cubic BAs (boron arsenide) (F-43m), Cd_B at the (111) CTB, a rotation twin, charge -1 by r2SCAN (VASP) (remark: not checked against measurements; uncertain by about 0.005 eV from the potential step across the fault) => dopant segregation energy at the site closest to the fault plane, taken from the side of the polar fault with the lower dopant energy, negative values meaning segregation is favored -0.160 eV
SiC (P63mc), Ti on Si's site at the triple Shockley stacking fault (5,3) on (0001), 4H polytype, Zhdanov numbers counted towards the Si face, charge 0 by HSE06 on r2SCAN geometries (VASP) (remark: not checked against measurements) => segregation energy at the site closest to the fault plane (relative to the bulk cubic site, negative if bound) 0.078 eV, energy of segregation from the cubic site of the bulk crystal to the preferred site close to the fault (negative when bound) 0.008 eV